formula; symmetry; theory; remark; result
Heusler MgNi₂In; -; r2SCAN; -; "r2SCAN logarithmically averaged phonon energy ħω_log 12.7 meV; λ⟨ω²⟩ 65 meV²"
LiAlB4; P6/mmm; isotropic Eliashberg theory in r2SCAN; -; Tc (iso. Eliashberg, r2SCAN) 12.8 K
NaSnI3; R3c; r2SCAN+rVV10 with independent particles and HSE06's gap; -; "high-frequency dielectric constant ε∞ in the independent-particle approximation 5.83; spread in the absorption edge across light polarizations 0.24 eV; linear absorption coefficient at a wavelength of 589 nm 2.62 per μm"
tetragonal KCu₂S₂; #84; r2SCAN+rVV10, for the best-conducting or the mean polarisation; above a zero of ε1 at 0.60 eV that is too damped to count; ħω_p of the lowest plasmon (most conductive polarisation or polarisation average) 2.20 eV